Simulation summary

Formula	Space group	Functional	Minimum optical phonon frequency ω$_{min}$ at the Γ point (imaginary modes negative) [cm-1]
Cd$_3$Cs$_2$N$_2$Se	P6/mmm	MACE-MPA-0 (machine-learned potential)	-193.1